α-WSi₂ was studied in WC, where its energy relative to the P6222 structure equals -68.46 meV/atom. α-cristobalite SiO2 (P41212) was studied in PBEsol, where its energy relative to the P6222 structure equals -9.62 meV/atom.